Computed values

| compound | space group | system | theory | mean initial-state estimate of the Rh 3d5/2 binding energy [eV] | range of the initial-state estimates of Rh 3d5/2 over the sites [eV] |
|---|---|---|---|---|---|
| Rh$_2$BeP$_2$ | P4$_2$/nmc, No. 137 | element: Rh | r2SCAN, initial state alone | 307.36 | 0.00 |